According to HSE12s, Mn3Co2IrSi6 [C2/m] has a density of states within about 0.4 eV of the Fermi level of 0.128 states/eV per atom.